Simulation summary

* RuPoBr₆ (P1̄): r²SCAN+rVV10 average volume per atom 30.8 Å^3/atom
* Mg₅Se₃ (P4/nmm): r²SCAN+rVV10 average volume per atom 21.1 Å^3/atom
* Li₅NbO₄ (C2/c): r²SCAN average volume per atom 8.6 Å^3/atom
* Bi₂SnO₆ (P1̄): r²SCAN average volume per atom 13.6 Å^3/atom